Computed values

When Ge-Se bond breaking by HF(aq) in GeSe modeled as a GeH2(OH)-SeGeH3 cluster (plus 3 explicit H2O, etchant conc. 1 M, proceeding associatively) is calculated with ωB97M-V/C-PCM//B3LYP-D4 (remark: this method missed its lab check; the change with temperature is unreliable), the log10 of the Eyring rate per bond in s⁻¹ (80 °C, 1 mol/L of etchant) is 0.0.